At the SevenNet-l3i5 (machine-learned potential) level, zirconium silicate (ZrSiO4) (space group #3) shows a ΔHf of -2.95 eV/atom. Measurements on ZrSiO4 (zircon, I41/amd) find a formation enthalpy of -2023.8 kJ/mol (298 K).

According to PBE, Cd1 H2 Sn1 Sr1 (space group #156) (remark: doubtful: it includes the strain energy of another functional's geometry) has a ΔHf of -0.27 eV/atom.

According to LDA, Mg1 Pb1 Se1 Te1 (space group #160) (remark: doubtful: it includes the strain energy of another functional's geometry) has a ΔHf of -0.58 eV/atom.

At the r2SCAN+rVV10 level, Ge3 Ni3 Ru1 Si1 (space group #6) (remark: doubtful: it includes the strain energy of another functional's geometry) shows a ΔHf of -0.35 eV/atom.

At the PBE level, Ga5 Ti1 V1 (space group #26) shows a ΔHf of -0.30 eV/atom.

At the PBE level, Fe1 H2 In1 O4 (space group #6) (remark: not the ground state) shows a ΔHf of -1.22 eV/atom.

According to LDA, Al1 As1 B1 Sb1 (space group #8) (remark: doubtful: it includes the strain energy of another functional's geometry) has a ΔHf of 0.12 eV/atom.

According to MACE-MPA-0 (machine-learned potential), Cd2 In1 N1 (space group #63) has a ΔHf of 0.39 eV/atom.

At the PBEsol level, SnGe (space group P3m1) shows a ΔHf of 0.08 eV/atom.

According to PET-OMAD-S (machine-learned potential), Be1 Cd2 Se2 Te1 (space group #156) has a ΔHf of -0.50 eV/atom.

According to PBE+D3(BJ), MgZnSn2O6 (space group R3) has a ΔHf of -1.72 eV/atom.

At the PBE+SOC level, TaNb (space group Cmmm) shows a ΔHf of 0.00 eV/atom.

At the vdW-DF-cx level, ScInN2 (space group R-3m) shows a ΔHf of -1.22 eV/atom.

At the PBEsol level, GeTiO4 (space group P63mc) shows a ΔHf of -2.33 eV/atom.

According to PBE, Ga4AlP5 (space group R3m) has a ΔHf of -0.46 eV/atom.

According to PBEsol, In2 N4 Sc1 Y1 (space group #10) has a ΔHf of -0.88 eV/atom.

At the PBE level, ordered CdSe0.4Te0.6 (space group #8) (remark: doubtful: it includes the strain energy of another functional's geometry) shows a ΔHf of -0.52 eV/atom.

According to MACE-MPA-0 (machine-learned potential), HfZr4S10 (space group R-3m) has a ΔHf of -1.34 eV/atom.

According to PET-OMAD-S+D3(BJ) (machine-learned potential), Ga5AlN6 (space group Cm) has a ΔHf of -0.83 eV/atom.

At the PET-OMat-S (machine-learned potential) level, As1 B2 N1 (space group #160) shows a ΔHf of 0.13 eV/atom.

According to PBE, C5 Si4 Ta1 (space group #160) has a ΔHf of -0.11 eV/atom.

According to SevenNet-l3i5 (machine-learned potential), AgSbSe2 (space group P3m1) has a ΔHf of -0.11 eV/atom. Experiment gives AgSbSe2 (Fm-3m) a formation enthalpy of -91 kJ/mol, or -0.236 eV/atom (298 K, EMF).

According to revPBE, MgBi2TiO6 (space group R-3) has a ΔHf of -1.93 eV/atom.

According to LDA, ordered In0.75Al0.25Sb0.5As0.5 (space group #5) has a ΔHf of -0.18 eV/atom.

According to rev-vdW-DF2, WMo3Te8 (space group Imm2) has a ΔHf of -0.21 eV/atom.

At the r2SCAN level, ordered Ta0.2Nb0.8P (space group #38) shows a ΔHf of -1.08 eV/atom.

At the LDA level, Ta3AlC2 MAX phase (remark: doubtful: it includes the strain energy of another functional's geometry) shows a ΔHf of -0.65 eV/atom.

At the r2SCAN level, Al1 Bi1 La2 O6 (space group #187) shows a ΔHf of -2.93 eV/atom.

At the MACE-MPA-0 (machine-learned potential) level, Cl1 Mn2 Sb1 (space group #187) shows a ΔHf of -0.07 eV/atom.

According to LDA, C1 Ge1 Pb1 Sn1 (space group #156) has a ΔHf of 0.85 eV/atom.

According to PBE, C4 Si1 Ti3 (space group #215) has a ΔHf of -0.11 eV/atom.

At the SevenNet-0 (machine-learned potential) level, Ge2 Ti1 V1 (space group #25) (remark: doubtful: it relaxed to a cell whose proportions differ from the given one's by over 8%) shows a ΔHf of -0.41 eV/atom.